Simulation summary

Formula & Symmetry & System & Method & Remark & Result \\
\hline
MgZn5Te6 & P3m1 & Al substituting for Zn (site 2 of 5), 1 in 15 & MACE-MPA-0 (machine-learned potential) & - & substitution energy 0.37 eV \\
K$_{2}$BeGeCl$_{6}$ & R3 & - & MACE-MPA-0 (machine-learned potential) & doubtful: it relaxed to a cell whose proportions differ from the given one's by over 8% & bulk modulus 9 GPa \\
AuZn$_{2}$Ga & P4/mmm & (110) slab, 4.9 Å thick & HSE12 & - & calculated band gap 0.00 eV \\
InAl$_{3}$P$_{4}$ & R3m & neutral vacancy on the phosphorus sublattice ($\mathrm{V_{P}}$) (site 1 of 4), 32 atoms per supercell & DFT-r2SCAN & - & mean outward shift of the defect site's first shell of neighbours -0.175 Å; largest shift of a host atom 0.307 Å \\
Ba$_{2}$MgP$_{2}$ & Ibam & neutral vacancy on the magnesium sublattice ($\mathrm{V_{Mg}}$), 30-atom simulation cell, with respect to the elemental phases & r2SCAN+SOC & doubtful: it includes the strain energy of another functional's geometry & defect formation energy 2.94 eV \\
Pt3Ni2Al & Cmmm & (010) surface, 11.6 Å film & DFT-PBEsol & - & density of states within about 0.2 eV of the Fermi level 1.255 states/eV per atom; spin polarisation near the Fermi level -49.06 %; largest spin moment on one atom 0.678 μB \\
Au$_{3}$Ag$_{2}$ & P4/m & neutral silver self-interstitial ($\mathrm{Ag_{i}}$), 30-atom cell, Au-rich growth conditions & r2SCAN+SOC & doubtful: it includes the strain energy of another functional's geometry & defect formation energy 3.52 eV \\
Ca$_{2}$Rh$_{2}$SiGeN$_{2}$ & P2$_{1}$/m & - & DFT-HSE06 & - & calculated band gap 0.00 eV \\